First-principles data

crystal; case; functional; remark; binding energy to the surface (negative if bound) [eV]
AsCl3 adsorbed on α-cristobalite SiO2(101) with 4.9 single silanols per nm²; coverage 0.61 per nm², intact; RPBE-D3//r2SCAN+rVV10; the same calculation in r2SCAN+rVV10 missed its lab check; -0.45